When gaseous ScHEt2 (name: diethylhydridoscandium) is calculated with B2GP-PLYP-D3(BJ)//ωB97X-D3(BJ) (remark: not checked against measurements), the vertical ionisation energy (VIE) is 8.29 eV, the AIE is 7.52 eV, the adiabatic electron affinity (anion optimises to a rearranged structure) is 0.44 eV and the vertical detachment energy of the isomerized anion is 0.79 eV. When Sn_4 cluster on monolayer MoS$_{2}$ (putative global minimum, unreacted with the surface) is calculated with DFT (PBEsol) (remark: the same calculation in r2SCAN+rVV10 missed its lab check), the cluster binding energy per atom vs. separated adatoms on the surface (positive = bound) is 1.47 eV, the ΔE for detaching one adatom to infinite separation on the surface is 2.04 eV and the dissociation energy into adsorbed 2-atom and 2-atom clusters is 2.16 eV. When Ge incorporated on the In sublattice (Ge$_{\mathrm{In}}$) in indium(III) arsenide (q = +1, defect density 1×10²⁰ cm⁻³, without phonon-carrier scattering) is calculated with HSE06 (partly with r2SCAN force constants) + T-matrix and Boltzmann transport (remark: the same calculation in r2SCAN missed its lab check on dopants that give free carriers), the lattice thermal conductivity at room temperature with defect scattering from the mass difference only is 25.0 W/(m·K). When a recoiling Si atom in Si3N4 (β-Si3N4 structure, bonded to 4 N, 182-atom cell at 0 K, kicked about 3° off the line of one of its bonds, away from that neighbour, 68° from pointing at a bonded neighbour, 87° from the c axis, on a line that passes 1.4 Å from the N atom 4.8 Å ahead, one trajectory after a recoil of 39.1 eV) is calculated with r2SCAN molecular dynamics, the displacement of the primary knock-on atom from its lattice site at 3.43 fs is 0.56 Å, the displacement of the primary knock-on atom from its lattice site at 4.82 fs is 0.77 Å, the displacement of the primary knock-on atom from its lattice site at 7.68 fs is 1.21 Å, the displacement of the primary knock-on atom from its lattice site at 11.39 fs is 1.75 Å, the displacement of the primary knock-on atom from its lattice site at 16.1 fs is 2.40 Å and the displacement of the primary knock-on atom from its lattice site at 24.9 fs is 3.46 Å. When the gas-phase reaction SnF4(NH2Me) → SnF4 + MeNH2 is calculated with a collision-limit estimate on PBE0-D3(BJ) (remark: not checked against measurements), the upper bound on log10(k∞/s⁻¹) at 200 °C is 3.6, the upper bound on log10(k∞/s⁻¹) at 300 °C is 6.1 and the upper bound on log10(k∞/s⁻¹) at 400 °C is 7.8. We ran DFT (r2SCAN) on F on O's site next to interstitial H in monoclinic HfO2 in P21/c (in its lowest form at each charge) (remark: not checked against measurements) and found that its relaxation volume in charge state -2 with the Fermi level at the valence band maximum is 7.4 Å³, its V$_{rel}$ (q = -2, E$_{F}$ = CBM) is 5.6 Å³, its rate of change of the formation energy with equibiaxial tensile strain in (001), charge -2, Fermi level at the top of the valence band is -194 meV/% and its formation energy change per unit tensile strain under [100] uniaxial stress, q = -2, E$_{F}$ at the valence band maximum is -138 meV/%. We ran DFT (PBEsol) on Al migration by the interstitial mechanism in monoclinic ZrO2 in P21/c (path: the lowest for long-range travel within one plane, charge +3) (remark: not checked against measurements) and found that its migration energy barrier is 2.21 eV, its migration volume ΔV$_{m}$ = ∂E$_{m}$/∂P is -1.7 Å³, its biaxial strain sensitivity of the activation energy for migration, (001) plane, tension positive is -96 meV/% and its strain coefficient of the migration energy under uniaxial tension along [100] is 75 meV/%. When MoCl5 adsorbed on a full inhibitor layer of aniline (bound by aniline + OH* → C6H6N* + H2O; 2.7 per nm²) on model native oxide of Mo: a-MoO$_{3}$, 4.1 OH nm⁻² (1.46 nm² periodic slab model) is calculated with transition-state theory on r2SCAN+rVV10 (remark: not checked against measurements; one patch of a glass that a learned potential made; with estimated vibrations), the Arrhenius E$_{des}$ for intact molecular desorption at 400 °C is 1.02 eV, the log10 of the prefactor of molecular desorption in s⁻¹ at 400 °C is 17.4, the base-10 logarithm of the rate constant for desorption of the intact molecule in s⁻¹ at 250 °C is 7.5, the base-10 logarithm of the rate constant for desorption of the intact molecule in s⁻¹ at 400 °C is 9.7 and the base-10 logarithm of the rate constant for desorption of the intact molecule in s⁻¹ at 550 °C is 11.1.